DFT results

crystal & space group & case & theory & remark & result \\
\hline
YSc2Pd4Zn & R-3m & (11-20) surface, 6.8 Å film & r²SCAN & - & mean nearest-neighbour distance 2.696 Å; z$_{max}$ − z$_{min}$ of the slab's atomic positions 4.985 Å; minimum distance between any two atoms 2.630 Å \\
ordered Ca$_{2}$AgIn$_{0.5}$Ga$_{0.5}$ & R-3m, rhombohedral & Zn dopant on a Ga site (ZnGa), sublattice concentration 1/4 & HSE & - & density of states within about 0.4 eV of the Fermi energy 0.519 states/eV per atom \\
IrRhZnAl & F-43m & Ni substituting for Rh, 1 in 8 & r2SCAN+rVV10 & - & density of states within about 0.4 eV of the Fermi energy 0.259 states/eV per atom \\
Rb$_{2}$CaSn$_{2}$Se$_{4}$ (010) surface & C2/m, monoclinic & 4.2 Å thick & r²SCAN & - & ionization potential (IP) 4.7 eV \\
NaTl$_{2}$AlF$_{6}$ (110) surface & Fm-3m, cubic & 5.9 Å thick & HSE & - & mean nearest-neighbour distance 2.018 Å; z$_{max}$ − z$_{min}$ of the slab's atomic positions 5.071 Å; minimum distance between any two atoms 1.796 Å \\
ordered Hf$_{0.25}$Zr$_{0.5}$Ti$_{0.25}$Si$_{2}$ & Amm2, orthorhombic & Nb dopant on a Zr site (NbZr), sublattice concentration 1/8 & rev-vdW-DF2 & doubtful: it includes the strain energy of another functional's geometry & energy of substitution 1.0 eV \\
orthorhombic Nb3MoCN2 & Immm & - & GGA-PBEsol & - & ΔH$_{f}$ -0.9 eV per atom \\
ordered Ba$_{0.5}$Sr$_{0.5}$PtGa & P-3m1, trigonal & K dopant on a Ba site (KBa), sublattice concentration 1/4 & r²SCAN & doubtful: the k-mesh, or the interpolation on it, may be too coarse & unit-cell parameter a 4.322 Å; c 9.408 Å; average nearest-neighbor distance at the 12-coordinate dopant site 3.529 Å; change in average atomic volume 0.606 % \\